## orthorhombic Y₆Cu₅Ga (Cmmm)
r²SCAN results
wavelength (dip in reflectance): 430 nm
reflectance (dip in reflectance): 35 %

## Sr3Mg7Zn2 (R-3m)
r²SCAN results
wavelength (dip in reflectance): 460 nm
reflectance (dip in reflectance): 62 %

## monoclinic GeIrS₃ (P2₁/m)
r²SCAN+rVV10 results
wavelength (dip in reflectance): 440 nm
reflectance (dip in reflectance): 35 %

## tetragonal UAsTe (P4/nmm)
r²SCAN+rVV10 results
wavelength (dip in reflectance): 570 nm
reflectance (dip in reflectance): 33 %

## tetragonal AgCuZnGeTe₄ (I4̄)
r²SCAN+rVV10 results
wavelength (dip in reflectance): 650 nm
reflectance (dip in reflectance): 27 %

## orthorhombic Zn₅Ga (Amm2)
r²SCAN results
wavelength (dip in reflectance): 700 nm
reflectance (dip in reflectance): 72 %

## rhombohedral La₂NiAl (R3m)
r²SCAN results
wavelength (dip in reflectance): 580 nm
reflectance (dip in reflectance): 56 %

## Ca2IrInN (P4/mmm)
r²SCAN results
wavelength (dip in reflectance): 500 nm
reflectance (dip in reflectance): 50 %

## rhombohedral Ca₄ZnGa₂ (R3̄m)
r²SCAN results
wavelength (dip in reflectance): 610 nm
reflectance (dip in reflectance): 44 %

## cubic Lu₃CdN (Pm3̄m)
r²SCAN results
wavelength (dip in reflectance): 400 nm
reflectance (dip in reflectance): 43 %

## tetragonal BaAu₂GaGe (P4/nmm)
r²SCAN results
wavelength (dip in reflectance): 600 nm
reflectance (dip in reflectance): 59 %

## SrAgGa3 (I4mm)
r²SCAN results
wavelength (dip in reflectance): 460 nm
reflectance (dip in reflectance): 51 %

## orthorhombic Y₇Rh₂S₂ (Imm2)
r²SCAN results
wavelength (dip in reflectance): 460 nm
reflectance (dip in reflectance): 35 %

## tetragonal Sc₃Ir₂Au (P4/mmm)
r²SCAN results
wavelength (dip in reflectance): 410 nm
reflectance (dip in reflectance): 31 %

## tetragonal Mg₅ZnGa (P4/mmm)
r²SCAN results
wavelength (dip in reflectance): 520 nm
reflectance (dip in reflectance): 77 %

## Sr2Mg (I4/mmm)
r²SCAN results
wavelength (dip in reflectance): 420 nm
reflectance (dip in reflectance): 40 %

## rhombohedral LaNiCu₂Al₄ (R3̄m)
r²SCAN results
wavelength (dip in reflectance): 400 nm
reflectance (dip in reflectance): 47 %

## monoclinic Yb₄Ni₆Al₂₃ (C2/m)
r²SCAN results
wavelength (dip in reflectance): 560 nm
reflectance (dip in reflectance): 56 %

## Rh2InGa (P4/mmm)
r²SCAN results
wavelength (dip in reflectance): 570 nm
reflectance (dip in reflectance): 45 %

## orthorhombic LaAgGa (Pmma)
r²SCAN results
wavelength (dip in reflectance): 620 nm
reflectance (dip in reflectance): 47 %

## tetragonal SrMg₂In₄ (I4/mmm)
r²SCAN results
wavelength (dip in reflectance): 700 nm
reflectance (dip in reflectance): 68 %

## hexagonal BaAg₂In (P6₃/mmc)
r²SCAN results
wavelength (dip in reflectance): 420 nm
reflectance (dip in reflectance): 27 %

## LaGaN (Cmcm)
r²SCAN results
wavelength (dip in reflectance): 510 nm
reflectance (dip in reflectance): 26 %

## orthorhombic AcZrAsO₂ (Cmcm)
r²SCAN results
wavelength (dip in reflectance): 550 nm
reflectance (dip in reflectance): 25 %